[r²SCAN] rhombohedral K2O12Te3V (10-17) surface (R-3m, #166): surface energy γ = 0.73 J/m^2
[r²SCAN] tetragonal BeMgSe2 (110) surface (I-42d, #122): surface energy γ = 0.51 J/m^2
[r²SCAN] monoclinic NdS4Tl5 (001) surface (C2/m, #12): surface energy γ = 0.08 J/m^2
[r²SCAN] rhombohedral Gd4S3Si (01-15) surface (R-3m, #166): surface energy γ = 0.94 J/m^2